## orthorhombic Pt10HgPbSi2 in Pmmm, neutral Pb_Pt defect (site 3 of 4), calculated in a cell of 28 atoms
LDA results
density of states within about 0.4 eV of the Fermi level: 0.292 states/eV per atom

## tetragonal YSc2InN4 in I-4m2, neutral V_N defect (next to 1 In, 3 Sc and 2 Y), 32-atom cell, μi = μi(pure element)
GGA-PBE results
formation energy: 2.77 eV

## monoclinic InGaAl2N4(010) in Cm, 8.1-Å-thick slab
PBE0@PBE results
electron affinity: 3.45 eV

## Mg3Sb2 in P-3m1, neutral Mg vacancy (6-fold site), 45-atom cell, Mg-rich
r2SCAN+D3(BJ) results
formation energy: 2.23 eV

## cubic Mg3NF3 in Pm-3m, neutral V_F defect, calculated in a cell of 28 atoms
GGA-PBEsol results
computed widest gap near the Fermi level: 1.972 eV
computed gap between filled and empty levels: 0.265 eV

## Al5P4As in I-4, (100) surface, 17.6 Å film
revTPSS results
remark: doubtful: it includes the strain energy of another functional's geometry
surface energy: 1.47 J/m2

## Ag2Nb2N3F3 in C2, Co substituting for Ag (next to 3 F and 2 N), 25% Co
GGA-PBEsol results
net spin moment of the cell: 2 μB
largest spin moment on one atom: 1.700 μB

## ferroelectric LN(11-20) in R3c, 5.2-Å-thick slab
vdW-DF2 results
remark: doubtful: it includes the strain energy of another functional's geometry
surface energy: 1.03 J/m2

## ilmenite-type MnNiO3, neutral V_Mn defect, 40-atom cell, μi = μi(pure element)
GGA-PBE results
formation energy: 5.91 eV

## B32 lithium aluminide, Ag_Li defect, substitution level 1/16
PET-MAD-S 1.6 (machine-learned potential) results
substitution energy: 0.68 eV

## L10 NiZn(110), 11.3-Å-thick slab
LDA results
work function: 4.29 eV

## trigonal ordered Sc0.5Ga0.5N(11-20) in P3m1, 6.7-Å-thick slab
GGA-PBE results
remark: doubtful: it includes the strain energy of another functional's geometry
surface energy: 1.41 J/m2

## NbAl12 in Im-3, (001) surface, 3.8 Å film
GGA-PBEsol results
work function: 4.29 eV

## orthorhombic Mg4Cd4S4TeSe3 in Imm2
r2SCAN+rVV10 results
mean electron effective mass: 0.20 m_e

## fcc Ir in Fm-3m
r2SCAN+rVV10 results
density of states within about 0.4 eV of the Fermi level: 0.896 states/eV per atom

## vacancy-ordered double perovskite Cs2SnCl6 in Fm-3m, (111) surface, 17.9 Å film
GGA-PBEsol results
surface energy: 0.07 J/m2